Computed values

| formula | symmetry | case | functional | remark | result |
|---|---|---|---|---|---|
| Pb5SSe3Te | Cm | neutral Pb-on-Se antisite (site 1 of 3), 30-atom cell, from the pure elements | SCAN+rVV10 | doubtful: it includes the strain energy of another functional's geometry | defect formation enthalpy ΔH_f 2.33 eV |
| Rb2MgCdF6 | Fm-3m | - | HSE12s | - | calculated smallest direct gap 7.846 eV |
| orthorhombic VCr3Al5 | Imm2 | - | r2SCAN meta-GGA | doubtful | K_0 97 GPa |
| hexagonal Hf4SiN3 | P63/mmc | carbon substitutional on nitrogen (CN) (site 1 of 2), on 1 of 18 sublattice sites | r2SCAN+SOC | doubtful: the k-mesh, or the interpolation on it, may be too coarse | electronic density of states near the Fermi level (within about 0.4 eV) 0.339 states/eV per atom |